DFT results

L12 GaFe₃, -1.5% strain applied along the [111] axis by PBEsol+DMFT => maximum dynamically screened moment of a d shell in the paramagnetic state 1.607 μB, largest instantaneous d-shell magnetic moment 2.236 μB, quasiparticle mass enhancement 4.160
NiMn₄Ta₅ (space group P4/mmm, no. 123), (001) plane strained biaxially by +2% by PBEsol+DMFT => maximum dynamically screened moment of a d shell in the paramagnetic state 0.199 μB, largest instantaneous d-shell magnetic moment 1.772 μB, quasiparticle mass enhancement 1.255
VLaSrO₄ (space group Cmcm, no. 63) by PBEsol+DMFT => maximum dynamically screened moment of a d shell in the paramagnetic state 1.826 μB, largest instantaneous d-shell magnetic moment 2.117 μB
Ni₂FeTe₄ (space group C2/m, no. 12), (100) plane strained biaxially by +1% by PBEsol+DMFT => maximum dynamically screened moment of a d shell in the paramagnetic state 0.630 μB, largest instantaneous d-shell magnetic moment 1.773 μB, quasiparticle mass enhancement 1.468
NiCu₄Si₂S₇ (space group C2, no. 5), under 6 GPa by PBEsol+DMFT => maximum dynamically screened moment of a d shell in the paramagnetic state 0.695 μB, largest instantaneous d-shell magnetic moment 1.064 μB, quasiparticle mass enhancement 1.564
CrMo₂HfN₄ (space group P6̄m2, no. 187), P6̄m2 site ordering, fraction of unlike pairs = 14% by PBEsol+DMFT => maximum dynamically screened moment of a d shell in the paramagnetic state 2.039 μB, largest instantaneous d-shell magnetic moment 2.545 μB
PtMn₃ (space group Pm3̄n, no. 223) by PBEsol+DMFT => maximum dynamically screened moment of a d shell in the paramagnetic state 3.685 μB, largest instantaneous d-shell magnetic moment 3.817 μB
Ti₄O₅ (space group I4/m, no. 87), (100) plane strained biaxially by +1% by PBEsol+DMFT => maximum dynamically screened moment of a d shell in the paramagnetic state 0.188 μB, largest instantaneous d-shell magnetic moment 1.441 μB, quasiparticle mass enhancement 1.367
ScCu3O6 (space group Cmmm), -0.5% uniaxial strain along [010] by PBEsol+DMFT => maximum dynamically screened moment of a d shell in the paramagnetic state 0.394 μB, largest instantaneous d-shell magnetic moment 1.012 μB, quasiparticle mass enhancement 1.623
RhPbO₃ (space group P6₃/mmc, no. 194), lattice parameters set to BaRhO₃ values by PBEsol+DMFT => maximum dynamically screened moment of a d shell in the paramagnetic state 0.220 μB, largest instantaneous d-shell magnetic moment 1.361 μB, quasiparticle mass enhancement 1.155
stannite-type InMn₂CuSe₄, +1% [110] uniaxial strain, lateral dimensions fixed by PBEsol+DMFT => maximum dynamically screened moment of a d shell in the paramagnetic state 4.814 μB, largest instantaneous d-shell magnetic moment 4.833 μB
GaRh₂V (space group I4/mmm, no. 139) by PBEsol+DMFT => maximum dynamically screened moment of a d shell in the paramagnetic state 0.595 μB, largest instantaneous d-shell magnetic moment 1.879 μB, quasiparticle mass enhancement 1.443
CrCs₄GeBr₁₂ (space group R3̄m, no. 166) by PBEsol+DMFT => maximum dynamically screened moment of a d shell in the paramagnetic state 2.479 μB, largest instantaneous d-shell magnetic moment 2.832 μB
CrAu2Ni (space group I-4m2) by PBEsol+DMFT => maximum dynamically screened moment of a d shell in the paramagnetic state 4.134 μB, largest instantaneous d-shell magnetic moment 4.252 μB
Fe₅Nb₄Ge (space group P4/mmm, no. 123) by PBEsol+DMFT => maximum dynamically screened moment of a d shell in the paramagnetic state 1.079 μB, largest instantaneous d-shell magnetic moment 1.989 μB, quasiparticle mass enhancement 2.519
RuFeCa₃O₈ (space group R3m, no. 160), lattice parameters set to Ba₃FeRuO₈ values by PBEsol+DMFT => maximum dynamically screened moment of a d shell in the paramagnetic state 3.798 μB, largest instantaneous d-shell magnetic moment 3.952 μB
MoV₂CrN₄ (space group P3̄m1, no. 164), P3̄m1 site ordering, fraction of unlike pairs = 18% by PBEsol+DMFT => maximum dynamically screened moment of a d shell in the paramagnetic state 0.558 μB, largest instantaneous d-shell magnetic moment 1.954 μB, quasiparticle mass enhancement 1.442
Sn₂VHfS₈ (space group P3m1, no. 156), (0001) plane strained biaxially by +0.5% by PBEsol+DMFT => maximum dynamically screened moment of a d shell in the paramagnetic state 1.062 μB, largest instantaneous d-shell magnetic moment 1.939 μB, quasiparticle mass enhancement 1.985
VTe (space group Cmcm, no. 63), (001) plane strained biaxially by -1% by PBEsol+DMFT => maximum dynamically screened moment of a d shell in the paramagnetic state 2.731 μB, largest instantaneous d-shell magnetic moment 2.988 μB
NbFeSr₂O₆ (space group C2/m, no. 12) by PBEsol+DMFT (remark: not the ground state) => maximum dynamically screened moment of a d shell in the paramagnetic state 4.675 μB, largest instantaneous d-shell magnetic moment 4.706 μB
Ni₂Ba₃O₆ (space group I4/mmm, no. 139), biaxially strained by -2.4% in the (100) plane, cell otherwise fixed by PBEsol+DMFT => maximum dynamically screened moment of a d shell in the paramagnetic state 0.880 μB, largest instantaneous d-shell magnetic moment 1.450 μB, quasiparticle mass enhancement 2.740
AlCu₂Co₂Rh (space group Imm2, no. 44) by PBEsol+DMFT => maximum dynamically screened moment of a d shell in the paramagnetic state 1.131 μB, largest instantaneous d-shell magnetic moment 1.684 μB, quasiparticle mass enhancement 2.926
Sb₄MnSe₈ (space group R3̄m, no. 166), biaxially strained by +2.4% in the (0001) plane, cell otherwise fixed by PBEsol+DMFT => maximum dynamically screened moment of a d shell in the paramagnetic state 4.156 μB, largest instantaneous d-shell magnetic moment 4.236 μB
Cr3P4 (space group Immm) by PBEsol+DMFT => maximum dynamically screened moment of a d shell in the paramagnetic state 0.381 μB, largest instantaneous d-shell magnetic moment 1.958 μB, quasiparticle mass enhancement 1.262